First-principles data

a free-standing (011) film of 3 cation layers cut from polar orthorhombic (Pca21) ZrO2, polar axis c, bare, faces named by its polarization as cut by LDA on r²SCAN+rVV10 geometries (remark: not checked against measurements; the film left that phase as it relaxed, and what it became depends on the search) => surface excess energy per unit area relative to the parent crystal, averaged over both sides 1.609 J/m², total energy relative to the bulk m-phase (P21/c) 1306.8 meV per cation, vacuum level of the positively polarized surface relative to the negatively polarized surface -1.23 eV
a free-standing (100) film of 3 cation layers cut from tetragonal (P42/nmc) Hf0.5Zr0.5O2, indexed on a 3.6 × 3.6 × 5.2 Å cell, Hf and Zr in alternate planes, bare by HSE06 on r²SCAN+rVV10 geometries (remark: not checked against measurements; the film left that phase as it relaxed, and what it became depends on the search) => surface excess energy per unit area relative to the parent crystal, averaged over both sides 1.347 J/m², total energy relative to the bulk m-phase (P21/c) 1164.0 meV per cation, unsigned vacuum potential jump ΔV$_{vac}$ between opposite faces 0.11 eV
freestanding HfO$_{2}$ membrane with (010) faces and 2 cation layers, derived from the polar oIII polymorph (Pca2_1), polar c axis, optimized in-plane lattice constants, as-cut surface areas used, unpassivated by PBEsol on r²SCAN+rVV10 geometries (remark: not checked against measurements; the film left that phase as it relaxed, and what it became depends on the search) => surface excess energy per unit area relative to the parent crystal, averaged over both sides 1.685 J/m², total energy relative to the bulk m-phase (P21/c) 1444.5 meV per cation, unsigned vacuum potential jump ΔV$_{vac}$ between opposite faces 0.01 eV